Simulation summary

Formula; Symmetry; Case; Method; Remark; Result
titanium tritelluride; #11; -; MGGAC; -; density of states within about 0.4 eV of the Fermi level 0.285 states/eV per atom
AuAg; #187; Cd substitutional on Au, 12.5% Cd doping; rSCAN; -; density of states within about 0.4 eV of the Fermi level 0.262 states/eV per atom
Al₅AsTeSe₃; #44; -; DFT-r2SCAN; -; "density of states within about 0.4 eV of the Fermi level 0.324 states/eV per atom; shear modulus (Hill average) 15.90 GPa; Young's modulus (Hill average) 43.60 GPa; highest zone-centre vibration of the computed cell 269.7 cm⁻¹; Poisson's ratio (Hill average) 0.371; longitudinal speed of sound in a polycrystal 4.125 km/s"
AgCu₇; #10; neutral Cu monovacancy (site 1 of 5), periodic cell with 32 atoms; DFT-r2SCAN; -; density of states within about 0.4 eV of the Fermi level 0.281 states/eV per atom
LaFeRuGe₂; #119; neutral interstitial C atom, periodic cell with 25 atoms; SOGGA; -; density of states within about 0.4 eV of the Fermi level 0.666 states/eV per atom
Au5In3; Cmcm; Sn substituting for In (7-fold site), 1 in 12; DFT-r2SCAN; -; density of states within about 0.4 eV of the Fermi level 0.298 states/eV per atom
Ti₆GaC; #148; -; HSEsol; -; density of states within about 0.4 eV of the Fermi level 0.572 states/eV per atom
Sn4S3Se3Te2; Pm; neutral Sn-on-Te antisite (site 2 of 2), 24-atom cell; DFT-r2SCAN; -; density of states within about 0.4 eV of the Fermi level 0.221 states/eV per atom
LaCuZnGa₂; #119; neutral Cu monovacancy, periodic cell with 25 atoms; r2SCAN+SOC; -; density of states within about 0.4 eV of the Fermi level 0.421 states/eV per atom
A15 tungsten; -; substitutional Ti dopant (14-fold site), 12.5% Ti doping; HSE03; -; density of states within about 0.4 eV of the Fermi level 0.573 states/eV per atom
Ge₂Se₃; #166; -; DFT (LDA); -; density of states within about 0.4 eV of the Fermi level 0.454 states/eV per atom
CoFeNiO4; Imma; Pd substituting for Ni, 1 in 4; DFT-r2SCAN; -; "density of states within about 0.4 eV of the Fermi level 0.165 states/eV per atom; spin polarisation near the Fermi level -83.22 %; largest spin moment on one atom 3.757 μB"
V₆Cr₃MoAl₂; #107; -; DFT-r2SCAN; -; "density of states within about 0.4 eV of the Fermi level 0.810 states/eV per atom; energy of mixing from V3Cr2Al and V3Mo2Al in the P4/mmm structure 14.48 meV/atom"
WPd6In; P4/mmm; neutral Pd vacancy (next to 2 In, 8 Pd and 2 W), 32-atom cell; DFT (LDA); -; density of states within about 0.4 eV of the Fermi level 0.675 states/eV per atom
Hf2Mn3Ga; R-3m; -; r2SCAN+SOC; -; density of states within about 0.4 eV of the Fermi level 0.930 states/eV per atom
BaMg6Al2; P4/mmm; Cd substituting for Mg (12-fold site), 1 in 48; r2SCAN+SOC; -; density of states within about 0.4 eV of the Fermi level 0.402 states/eV per atom
Ta₄AuC₃; #194; B substitutional on C (site 2 of 2), 5.56% B doping; r2SCAN+D3(BJ)-ATM+SOC; -; density of states within about 0.4 eV of the Fermi level 0.366 states/eV per atom
Yb₃Pd₄; #148; Ca substitutional on Yb, 1-in-12 replacement; DFT-r2SCAN; doubtful; density of states within about 0.4 eV of the Fermi level 6.380 states/eV per atom
HfTaNb₂C₄; #160; -; HSEsol; -; density of states within about 0.4 eV of the Fermi level 0.257 states/eV per atom
YRhAuAg; #47; -; r2SCAN+SOC; doubtful; density of states within about 0.4 eV of the Fermi level 0.197 states/eV per atom
TiCo₂Al₂; #139; Hf substitutional on Ti, 1-in-5 replacement; WC; doubtful: the average over energy may be far from the value at the Fermi level itself, and can even change the other way; "density of states within about 0.4 eV of the Fermi level 0.937 states/eV per atom; spin polarisation near the Fermi level -30.89 %"
Y3AsSb2; Fmmm; -; WC; -; density of states within about 0.4 eV of the Fermi level 0.136 states/eV per atom
spinel Mg₂VO₄; -; In substitutional on Mg, 1-in-8 replacement; DFT-r2SCAN; -; "density of states within about 0.4 eV of the Fermi level 0.289 states/eV per atom; spin polarisation near the Fermi level 100 %; net spin moment of the cell 5 μB; largest spin moment on one atom 1.317 μB"
BaZn₂Al; #166; neutral Al-on-Zn antisite defect, periodic cell with 32 atoms; DFT-HSE06; -; density of states within about 0.4 eV of the Fermi level 0.524 states/eV per atom
RhPtCu2; P4/mmm; -; HSE12s; -; density of states within about 0.4 eV of the Fermi level 0.797 states/eV per atom
Ta₅Sb₄; #87; neutral Ta monovacancy (13-fold site), periodic cell with 27 atoms; DFT-r2SCAN; -; density of states within about 0.4 eV of the Fermi level 0.448 states/eV per atom
Y5Si3; P63/mcm; Pd substituting for Si, 1 in 12; HSEsol; -; density of states within about 0.4 eV of the Fermi level 0.495 states/eV per atom
Li₃BaNb₄O₁₂; #204; neutral Li monovacancy, periodic cell with 40 atoms; DFT-HSE06; -; density of states within about 0.4 eV of the Fermi level 0.108 states/eV per atom
ScNi2Si; P63/mmc; neutral Si interstitial, 32-atom cell; DFT-PBEsol; -; density of states within about 0.4 eV of the Fermi level 0.495 states/eV per atom
Sc₃Fe₈Ga; #8; Pt substitutional on Fe (site 1 of 4), 1-in-24 replacement; DFT-r2SCAN; -; "density of states within about 0.4 eV of the Fermi level 0.669 states/eV per atom; spin polarisation near the Fermi level -33.93 %; net spin moment of the cell 46.52 μB; largest spin moment on one atom 2.589 μB"
SrLaAuGe; F-43m; -; optPBE-vdW; -; density of states within about 0.4 eV of the Fermi level 0.326 states/eV per atom
Hf₂BN; #63; neutral Hf monovacancy (5-fold site), periodic cell with 32 atoms; DFT-PBEsol; -; density of states within about 0.4 eV of the Fermi level 0.264 states/eV per atom